Crystal  Case  Theory  Remark  Result
wurtzite AlN with 25% Mg and 12.5% Ta on the cation sublattice  stress-free, Al30Mg12Ta6N48 SQS supercell, one configuration, monodomain  HSE06  the same calculation in r2SCAN+rVV10 missed its lab check  piezoelectric constant d33 13.3 pm/V; piezoelectric constant d31 -4.6 pm/V; piezoelectric constant d15 -2.7 pm/V; piezoelectric constant d33,f of a clamped film (along c) 8.84 pm/V
polar orthorhombic (Pca21) HfO2 with Si on 3.12% of the cation sites and Ti on 3.12% of the cation sites  stress-free, one quasi-random Hf30SiTiO64 cell, single domain, axis 1 the long one and 3 along the polarization as counted from fluorite  r2SCAN+rVV10  not checked against measurements  piezoelectric constant d33 -2.5 pm/V; piezoelectric constant d31 -7.7 pm/V; piezoelectric constant d32 -2.0 pm/V; piezoelectric constant d15 -8.3 pm/V; piezoelectric constant d24 8.5 pm/V; piezoelectric constant d33,f of a clamped film (along c) -4.67 pm/V
wurtzite GaN with As on 8.33% of the anion sites  stress-free, Ga48N44As4 cell, single domain  HSE06  the same calculation in r2SCAN+rVV10 missed its lab check  piezoelectric constant d33 2.6 pm/V; piezoelectric constant d31 -1.2 pm/V; piezoelectric constant d15 -2.5 pm/V; piezoelectric constant d33,f of a clamped film (along c) 1.98 pm/V
wz-AlN with a cation-site Er concentration of 16.7%  stress-free, Al40Er8N48 SQS supercell, one configuration, monodomain  r2SCAN+rVV10  this method missed its lab check  piezoelectric constant d33 9.4 pm/V; piezoelectric constant d31 -4.0 pm/V; piezoelectric constant d15 -3.6 pm/V; piezoelectric constant d33,f of a clamped film (along c) 6.13 pm/V
polar orthorhombic (Pca21) Hf0.5Zr0.5O2 with Se on 3.12% of the anion sites  σ = 0, Hf16Zr16O62Se2 SQS (one configuration), monodomain, direction 1 = longest axis, direction 3 = +P defined from the fluorite structure  LDA  not checked against measurements  piezoelectric constant d33 -4.4 pm/V; piezoelectric constant d31 1.8 pm/V; piezoelectric constant d32 -5.2 pm/V; piezoelectric constant d15 -2.2 pm/V; piezoelectric constant d24 10.1 pm/V; piezoelectric constant d33,f of a clamped film (along c) -5.71 pm/V
wz-AlN with a cation-site B concentration of 2.08%  stress-free, Al47BN48 SQS supercell, one configuration, monodomain  PBEsol  the same calculation in r2SCAN+rVV10 missed its lab check  piezoelectric constant d33 5.9 pm/V; piezoelectric constant d31 -2.4 pm/V; piezoelectric constant d15 -2.9 pm/V; piezoelectric constant d33,f of a clamped film (along c) 4.40 pm/V
wz-GaN with a cation-site Er concentration of 50%  stress-free, Ga24Er24N48 SQS supercell, one configuration, monodomain  PBEsol  the same calculation in r2SCAN+rVV10 missed its lab check; uncertain, as one strain is very soft  piezoelectric constant d33 40.2 pm/V; piezoelectric constant d31 -17.1 pm/V; piezoelectric constant d15 -2.5 pm/V
Pca2₁ ZrO2 with 6.25% Cd on cation sites, compensated by vacancies on 3.12% of O sites  σ = 0, Zr30Cd2O62 SQS (one configuration), monodomain, direction 1 = longest axis, direction 3 = +P defined from the fluorite structure  r2SCAN  not checked against measurements  piezoelectric constant d33 -1.0 pm/V; piezoelectric constant d31 -2.4 pm/V; piezoelectric constant d32 -3.5 pm/V; piezoelectric constant d15 -2.6 pm/V; piezoelectric constant d24 8.1 pm/V; piezoelectric constant d33,f of a clamped film (along c) -2.91 pm/V
polar orthorhombic (Pca21) HfO2 with Sc on 3.12% of the cation sites and F on 1.56% of the anion sites  stress-free, one quasi-random Hf31ScO63F cell, single domain, axis 1 the long one and 3 along the polarization as counted from fluorite  PBEsol  not checked against measurements  piezoelectric constant d33 -1.9 pm/V; piezoelectric constant d31 -2.6 pm/V; piezoelectric constant d32 -1.9 pm/V; piezoelectric constant d15 -2.6 pm/V; piezoelectric constant d24 7.2 pm/V; piezoelectric constant d33,f of a clamped film (along c) -3.31 pm/V
wurtzite AlN doped with 25% La on the cation sites, with the dopants aligned in continuous columns along the c axis  fully relaxed Al36La12N48 supercell, single-domain  LDA  the same calculation in r2SCAN+rVV10 missed its lab check  piezoelectric constant d33 4.2 pm/V; piezoelectric constant d31 -2.1 pm/V; piezoelectric constant d15 -8.3 pm/V; piezoelectric constant d33,f of a clamped film (along c) 3.08 pm/V
wurtzite AlN with 4.17% Be and 4.17% Zr on the cation sublattice  stress-free, Al44Be2Zr2N48 SQS supercell, one configuration, monodomain  r2SCAN+rVV10  this method missed its lab check  piezoelectric constant d33 6.3 pm/V; piezoelectric constant d31 -2.5 pm/V; piezoelectric constant d15 -2.6 pm/V; piezoelectric constant d33,f of a clamped film (along c) 4.71 pm/V
wz-GaN with a cation-site Sc concentration of 16.7%  stress-free, Ga40Sc8N48 SQS supercell, one configuration, monodomain  HSE06  the same calculation in r2SCAN+rVV10 missed its lab check  piezoelectric constant d33 5.5 pm/V; piezoelectric constant d31 -2.4 pm/V; piezoelectric constant d15 -3.1 pm/V; piezoelectric constant d33,f of a clamped film (along c) 3.74 pm/V